Simulation summary

- o-HfO2 (space group No. 29), oxygen–hafnium divacancy (Vac_O–Vac_Hf): HSE06 (remark: the host may rearrange around v_Hf–v_O(+2); a lower state of v_Hf–v_O(+2) may be missing; v_Hf(0) can rearrange into a lower defect; the host may rearrange around v_Hf(0); v_Hf can rearrange into a lower defect) binding energy (positive if they attract) (v_Hf(0) + v_O(+2) → v_Hf–v_O(+2)) 1.53 eV